Simulation summary

AlGaP2 [#115], (110) biaxial strain, ε = -0.8% | PET-OMat-S (machine-learned potential) | volume 21 Å³ per atom